zinc-blende indium phosphide (space group F-43m, cubic), substitutional Mn on the In site (Mn_In), charge -1, spin 5/2, about Td symmetry, nucleus: P with 4 In at 2.55 to 2.57 Å, 4.89 Å from the atom with the most spin, mean of 12 alike by PBEsol on HSE06 geometries (remark: the isotropic part lacks core polarization; in a test radical the isotropic part was over 25% off the all-electron value) -> isotropic ³¹P hyperfine coupling constant 0.89 MHz, dipolar ³¹P hyperfine coupling T (A∥ = A_iso + 2T) 0.25 MHz